Calculated properties

## Pt10CuAg (Cm)
DFT-PBEsol results
volume per atom: 15 Å³/atom

## Cr1 N2 Nb2 Ru1 (P4mm, tetragonal)
DFT-PBEsol results
volume per atom: 11 Å³/atom

## ordered Hf$_{0.5}$Zr$_{0.25}$Ti$_{0.25}$Ir$_{2}$Zn (Imm2, orthorhombic)
DFT-r2SCAN results
volume per atom: 15 Å³/atom

## Ni3 Ti1 Zn2 (P$\bar{3}$m1, trigonal)
DFT-r2SCAN results
volume per atom: 12 Å³/atom

## ordered In$_{0.6}$Al$_{0.3}$Ga$_{0.1}$P$_{0.4}$As$_{0.6}$ (Pm, monoclinic)
DFT-r2SCAN results
volume per atom: 25 Å³/atom

## P4 Ru1 Sn4 (P1, triclinic)
PET-OMat-S (machine-learned potential) results
volume per atom: 23 Å³/atom

## ordered AlAs$_{0.3}$P$_{0.5}$Sb$_{0.2}$ (Pm, monoclinic)
PET-OMat-S (machine-learned potential) results
volume per atom: 19 Å³/atom

## ordered HfAs$_{0.5}$P$_{0.5}$ (P6$_{3}$/mmc, hexagonal)
DFT-PBEsol results
volume per atom: 18 Å³/atom

## Ge4 La2 Ni3 Pt1 (P$\bar{4}$m2, tetragonal)
r2SCAN+rVV10 results
volume per atom: 17 Å³/atom

## ordered FrBr$_{0.2}$Cl$_{0.2}$I$_{0.6}$ (Cm, monoclinic)
DFT-PBEsol results
volume per atom: 53 Å³/atom

## YRu2BP (Cmcm)
PET-OMAD-S (machine-learned potential) results
volume per atom: 15 Å³/atom

## Y5Bi4S (I4/m)
DFT-PBEsol results
volume per atom: 28 Å³/atom

## LaGa3 (C2/m)
PET-OMat-S (machine-learned potential) results
volume per atom: 22 Å³/atom

## Al1 As1 Ga2 Se3 (Cm, monoclinic)
DFT-r2SCAN results
volume per atom: 25 Å³/atom

## Ge6TeSe3S2 (P1)
DFT-PBEsol results
volume per atom: 22 Å³/atom

## Ni3 Pt1 Ta8 (P422, tetragonal)
DFT-PBEsol results
volume per atom: 16 Å³/atom

## Ga3 Ge1 Mn8 (Amm2, orthorhombic)
DFT-PBEsol results
volume per atom: 13 Å³/atom

## Mn3CuIn4 (I4/mmm)
BEEF-vdW results
remark: not the ground state
volume per atom: 18 Å³/atom

## ScTaO4 (I41/a)
DFT-PBEsol results
volume per atom: 11 Å³/atom

## Mo1 Ti1 (Pmmn, orthorhombic)
DFT-r2SCAN results
volume per atom: 16 Å³/atom

## YPd2Bi (P4/mmm)
DFT-r2SCAN results
volume per atom: 21 Å³/atom

## Pd1 Rh2 Ti3 (P4/mmm, tetragonal)
MACE-MPA-0 (machine-learned potential) results
volume per atom: 15 Å³/atom

## As1 Li1 Rb2 (Cmcm, orthorhombic)
DFT-PBEsol results
volume per atom: 33 Å³/atom

## ordered Ba$_{3}$Al$_{0.5}$In$_{1.5}$O$_{6}$ (Amm2, orthorhombic)
MACE-MPA-0 (machine-learned potential) results
volume per atom: 17 Å³/atom

## Co1 Ge1 La1 Pb1 Si1 (Imm2, orthorhombic)
DFT-r2SCAN results
volume per atom: 21 Å³/atom

## Hf2 N2 Ti1 (C2/m, monoclinic)
DFT-r2SCAN results
volume per atom: 13 Å³/atom

## CdSnAs$_{2}$ (cadmium tin diarsenide) (P$\bar{4}$m2, tetragonal)
PET-OMAD-S (machine-learned potential) results
volume per atom: 28 Å³/atom

## ordered Hg$_{0.25}$Zn$_{0.75}$S$_{0.5}$Te$_{0.5}$ (Cm, monoclinic)
SevenNet-l3i5 (machine-learned potential) results
volume per atom: 26 Å³/atom

## Ge1 Ni3 Ru3 Si2 (P$\bar{6}$2m, hexagonal)
DFT-r2SCAN results
volume per atom: 12 Å³/atom

## D03 Ta3W (Fm-3m)
DFT-PBEsol results
volume per atom: 17 Å³/atom

## HfZr2Fe2Co7 (C2)
PET-OMat-S (machine-learned potential) results
volume per atom: 13 Å³/atom

## BaSrBi2NiTe2O12 (R3)
DFT-r2SCAN results
volume per atom: 13 Å³/atom